1. AlN, sulfur–boron defect pair (S$_{N}$–B$_{Al}$), charge +1, Cs symmetry: PBEsol at r2SCAN's lattice interatomic distance d_B–N from the defect B, averaged over 3 adjacent N atoms 1.599 Å